Calculated properties

According to r2SCAN with independent particles and HSE06's gap, at 589 nm, Cu5LiI6 (space group P3m1) has a birefringence at 589 nm, if that lies below the direct gap of 0.035 and a refractive index at 589 nm, if that lies below the direct gap of 2.32.

According to r2SCAN with independent particles and HSE06's gap, at 589 nm, ZnBeTe2 (space group P-4m2) has a birefringence at 589 nm, if that lies below the direct gap of 0.029 and a refractive index at 589 nm, if that lies below the direct gap of 2.89.

At the r2SCAN with independent particles and HSE06's gap, at 589 nm level, perovskite potassium magnesium hydride shows a birefringence at 589 nm, if that lies below the direct gap of 0.000 and a refractive index at 589 nm, if that lies below the direct gap of 1.81.

At the r2SCAN with independent particles and HSE06's gap, at 589 nm level, BaTa2V2O11 (space group R-3m) shows a birefringence at 589 nm, if that lies below the direct gap of 0.011 and a refractive index at 589 nm, if that lies below the direct gap of 2.06.

According to r2SCAN+U with independent particles and r2SCAN+U's gap, at 589 nm, Cu2VO7As (space group Cc) has a birefringence at 589 nm, if that lies below the direct gap of 0.337 and a refractive index at 589 nm, if that lies below the direct gap of 2.28.

According to r2SCAN+U with independent particles and r2SCAN+U's gap, at 589 nm, α-copper(II) iodate has a birefringence at 589 nm, if that lies below the direct gap of 0.335 and a refractive index at 589 nm, if that lies below the direct gap of 2.34.

At the r2SCAN with independent particles and HSE06's gap, at 589 nm level, AlSb (space group F-43m) shows a birefringence at 589 nm, if that lies below the direct gap of 0.000 and a refractive index at 589 nm, if that lies below the direct gap of 3.71.

According to r2SCAN+U with independent particles and r2SCAN+U's gap, at 589 nm, columbite-type nickel metavanadate (space group Pbcn) has a birefringence at 589 nm, if that lies below the direct gap of 0.437 and a refractive index at 589 nm, if that lies below the direct gap of 3.36.